Simulation summary

## pair of neutral Al and Kr atoms in vacuum, spin-polarized (unrestricted), lowest state found
scalar-relativistic r2SCAN results
expectation value of S² (0.2 Å apart): 0.75
expectation value of S² (0.25 Å apart): 0.75
expectation value of S² (0.3 Å apart): 8.75
expectation value of S² (0.35 Å apart): 3.76
expectation value of S² (0.4 Å apart): 3.76
expectation value of S² (0.45 Å apart): 3.76

## the reaction (Cp)* → cyclo[CCHCHCHCH]* + H* on Mo(110)
r2SCAN+rVV10//rev-vdW-DF2 results
remark: not checked against measurements
reaction energy (each species adsorbed separately): -0.41 eV

## amorphous SiO2 with 1.4 free OH per nm², top Si atom (originally bonded to 4 O) carrying 2 hfac (the surface has 2 H on its O atoms), 1.45 nm² cell
r2SCAN+rVV10 results
remark: a state may be metastable; another bridge of the slab opens too; one patch of a glass that a learned potential made; the site is in a strained three-membered ring; the surface is metastable, as it has a lower form
Bader charge of the Si atom: 3.35 e
total Bader charge of the ligands: -1.75 e
outward displacement of the Si atom: 0.29 Å
length of the Si atom's shortest bond to the surface: 1.68 Å
number of the Si atom's remaining bonds to the surface: 2

## loss of one H atom from adsorbed CH3CH(CH3)OH to the Rh(111) surface, leaving CH3CH(CH2)OH* and H*, at a CO precoverage of 9.9 per nm², surface cell area 1.01 nm²
harmonic transition-state theory on optB88-vdW//rev-vdW-DF2 results
remark: the same calculation in rev-vdW-DF2 missed its lab check on clean surfaces' barriers; may be too fast, as any rise to the separated fragments isn't counted
log10 of the forward rate constant in s⁻¹ (200 °C): 2.6
log10 of the forward rate constant in s⁻¹ (300 °C): 4.3
log10 of the forward rate constant in s⁻¹ (400 °C): 5.5

## acid dissociation [Ru(OH)3(H2O)3] ⇌ [Ru(OH)4(H2O)2]⁻ + H⁺ in water
LC-ωPBE-D3(BJ)/SMD//B3LYP-D4 with no outer waters and a literature proton hydration energy results
remark: the same calculation in ωB97M-V/SMD missed its lab check; the method's mean absolute error on like measurements is 4.1 log units
pKa at 25 °C: 13.3

## 4H-carborundum (P6_3mc, no. 186), carbon-fluorine pair (C_i–F_i), 4H polytype, charge -2, spin 1/2, about Cs symmetry, nucleus: C with 1 C at 1.45 Å and 3 Si at 1.80 to 1.93 Å, part of the defect and with the most spin, mean of 2 alike
r2SCAN on HSE06 geometries results
remark: in a test radical the isotropic part was over 25% off the all-electron value
isotropic ¹³C hyperfine coupling a: 42.2 MHz
axial ¹³C hyperfine coupling b (A∥ = a + 2b): 29.0 MHz

## HF-assisted hydrolysis of the Si–H bond of the silicon cluster model SiH(SiH3)2-H in aqueous solution, 3 additional explicit water molecules, 1 M etchant, associative mechanism
B3LYP-D4/C-PCM results
remark: this method missed its lab check
Gibbs energy rise at 25 °C (between the two points that set ωB97M-V's barrier): 143.3 kJ/mol

## the reaction Mo(C6H6)* → Mo* + C6H6* on Si-terminated tetragonal MoSi2(112)
harmonic transition-state theory on RPBE//rev-vdW-DF2 results
remark: only an estimate, as no saddle converged
log10 of the forward rate constant in s⁻¹ (200 °C): -4.5
log10 of the forward rate constant in s⁻¹ (300 °C): -1.4
log10 of the forward rate constant in s⁻¹ (400 °C): 0.8
log10 of the backward rate constant in s⁻¹ (300 °C, per site at unit coverages): 13.1

## gaseous SnMe⁻, triplet, anion of: methyltin
PBE0-D3(BJ)//ωB97X-D3(BJ) results
remark: the singlet is spin-contaminated, so the true gap is probably about twice this
electronic energy of the singlet relative to the triplet: 0.22 eV

## free-standing Hf0.5Zr0.5O2 slab (parent phase: polar orthorhombic Pca21, orientation: (010), cation layers: 4), polar axis [001], Hf planes alternating with Zr planes, O → 2 F substitution at a coverage of 2 per 27 Å² on each surface
HSE06 on r2SCAN+rVV10 geometries results
remark: not checked against measurements; it may have no barrier to the lower form; only metastable; the k-mesh can miss a band edge
ionisation energy (face with the higher vacuum level): 10.79 eV
ionisation energy (face with the lower vacuum level): 8.53 eV
electron affinity (face with the higher vacuum level): 5.18 eV
electron affinity (face with the lower vacuum level): 2.92 eV
computed band gap (counting any surface states): 5.61 eV

## gas-phase dissociation ZnH(OiPr)⁻ → Zn(OiPr) + H⁻
ωB97M-V//ωB97X-D3(BJ) results
remark: not checked against measurements; the ion is at best metastable
dissociation energy at 0 K: 2.63 eV

## SiH(NMe2)3 adsorbed on bare RuAl(110), 1.00 intact molecules per nm²
rev-vdW-DF2 results
remark: the same calculation in r2SCAN+rVV10 missed its lab check; at best metastable, as a reacted form is lower in r2SCAN+rVV10
adsorption energy (negative if bound): -1.43 eV